Q: What does r²SCAN give for Pt2FeNi2Si2 (C2/m, monoclinic) (spins 120° spiral) (remark: doubtful)?
A: The energy relative to the parallel start is 10.04 meV per Fe atom.

Task: estimate the PBEsol result for Ba2Fe2O5 (P4/mmm, tetragonal) (spins up-up-down-down) (remark: doubtful).
Answer: energy relative to the parallel start -3.588 meV per Fe atom